DFT results

crystal  space group  case  theory  remark  result
GeSi4C4Sn  P3m1  +0.75% biaxial strain in the (0001) plane  DFT (LDA)  doubtful  DOS near E_F (about ±0.2 eV) 0.196 states/eV per atom
LaScSi2O7  C2  +2.4% biaxial strain in the (010) plane, other dimensions held  DFT (r2SCAN)  -  mean distance to the closest neighbouring atom 1.754 Å; shortest O–neighbor distance in the first coordination shell 1.631 Å; longest O–neighbour distance in the first coordination sphere 1.689 Å
KNa2LiO2  I4mm  -  PBEsol+D4  -  calculated minimum direct band gap 1.934 eV
Pt3PdGeSi3  Pm  -  DFT (r2SCAN)  -  shortest Pd–neighbor distance in the first coordination shell 2.463 Å; longest Pd–neighbour distance in the first coordination sphere 2.998 Å
Hf2ZrC3  P2/m  -  DFT (LDA)  doubtful: it includes the strain energy of another functional's geometry  formation enthalpy -0.98 eV atom⁻¹
Na4Fe3ZnAs4  Pmm2  -  WC  -  calculated energy gap 0.00 eV
ordered Ga0.25Al0.75N  P-43m  -1.6% biaxial strain in the (001) plane  DFT (PBEsol)  -  theoretical density 4.073 g/cm³; mean distance to the closest neighbouring atom 1.892 Å; shortest Al–neighbor distance in the first coordination shell 1.886 Å; longest Al–neighbour distance in the first coordination sphere 1.886 Å; strain component in the direction normal to (001) 1.697 %
Ti3PdSi4  Pm  -1% biaxial strain in the (001) plane  DFT (r2SCAN)  -  cell volume per atom 14.8 Å³/atom
NaCrTeS4  P2/m  -  DFT (PBEsol)  doubtful  conduction-band effective mass 0.38 m_0
Mn2GeMoO7  Cm  -  PBE+U  -  largest local magnetic moment (spin contribution) 4.534 μB
FePt2Au  P4/mmm  -  WC  not the ground state  DOS near E_F (about ±0.2 eV) 0.952 states/eV per atom; average electron speed at the Fermi level 3.090 10⁵ m/s; spin polarization around the Fermi energy -64.09 %; largest local magnetic moment (spin contribution) 3.222 μB
SnVGe2  Pmm2  -  MACE-MPA-0 (machine-learned potential)  without LO-TO splitting  highest phonon wavenumber at q = 0 (without LO–TO splitting) 276 cm^-1
GeZrO4  P-4m2  -  BLYP  -  conduction-band effective mass 0.22 m_0
TiSi2C3  P3m1  -4.5% biaxial strain in the (0001) plane  DFT (PBEsol)  -  conduction-band effective mass 0.67 m_0
GaB4P5  Cm  -  DFT (PBEsol)  doubtful  conduction-band effective mass 0.30 m_0
W2MoCrC4  Cm  -  PET-OMat-S (machine-learned potential)  -  cell volume per atom 10.0 Å³/atom
ReMoO6  P4/mmm  -2% uniaxial strain along [100]  DFT (PBEsol)  doubtful  strain energy per atom 11.06 meV/atom
Zr3N2O3  Cmc21  -2.25% biaxial strain in the (001) plane  DFT (r2SCAN)  -  cell volume per atom 14.0 Å³/atom
Ba2AgSb  Fm-3m  +1% biaxial strain in the (110) plane  MACE-MPA-0 (machine-learned potential)  -  cell volume per atom 38.0 Å³/atom
HfTiMo2Si4  Pmm2  -  PW91  doubtful: it includes the strain energy of another functional's geometry  formation enthalpy -0.31 eV atom⁻¹
VSnS4  -  sheet  DFT (PBEsol)  -  net magnetic moment μ 0.11 μ_B/atom
BaSrZrTiO6  Pmm2  +1.5% biaxial strain in the (001) plane  DFT (r2SCAN)  -  a 4.140 Å; cell length b 16.35 Å; unit cell dimension c 4.103 Å; theoretical density 5.503 g/cm³; mean distance to the closest neighbouring atom 2.125 Å; longest O–neighbour distance in the first coordination sphere 2.181 Å
Ba2OTe  R-3m  -0.75% biaxial strain in the (11-20) plane  DFT (PBE)  -  strain energy per atom 0.377 meV/atom; average in-plane normal stress (+ tensile, − compressive) -0.223 GPa
SnSSe  C2/m  -  PBE+D3(BJ)  -  a 13.48 Å; cell length b 3.758 Å; unit cell dimension c 6.490 Å; theoretical density 5.252 g/cm³; mean distance to the closest neighbouring atom 2.636 Å; lattice angle β of the conventional cell 117.9 deg